We ran r²SCAN on Mn on Ga's site at the As core of the 90° Shockley partial in GaAs in F-43m (Burgers vector 1/6⟨112⟩, line along ⟨110⟩, glide plane (111), core structure: glide set, with the double-period reconstruction, one defect per 16.0 Å of line) and found that its nearest-neighbor distance of Mn in bulk, q = -1 is 2.49 Å, its Löwdin charge of Mn in the bulk, charge state -1 is 1.06 e and its local magnetic moment of Mn in the bulk host, charge state -1 (Hirshfeld partitioning) is 4.35 μ_B.

We ran RPBE on Mn on Fe's site at the 1/2⟨111⟩ screw dislocation in Fe in Im-3m (dislocation with b = 1/2⟨111⟩ lying along ⟨111⟩, defect–image distance 7.4 Å along the line) and found that its shortest bond length of Mn at the dislocation core is 2.46 Å, its q_Löwdin(Mn) at the dislocation core is 0.36 e, its distance of the lowest-energy site from the dislocation core centre is 1.1 Å and its percentage excess in Voronoi volume at its preferred site in the pristine core is 4.6 %.

We ran r²SCAN on Mn on Al's site at the coherent twin boundary on (111) in Al in Fm-3m and found that its d_NN(Mn), site closest to fault plane is 2.785 Å, its d_NN(Mn) far from the fault is 2.779 Å and its relaxation volume at a bulk-like site far from the fault plane is -3.9 Å³.

When an extra Mn atom in amorphous SiO2 (charge 0, mean over cells' lowest sites) is calculated with r²SCAN (remark: this method missed its lab check; a learned potential made the glass), the d_min(Mn–X), X = any neighbouring atom is 1.88 Å.